HfZr$_{2}$VTe$_{8}$ in P3m1
functional: LDA
calculated bandgap: 0.00 eV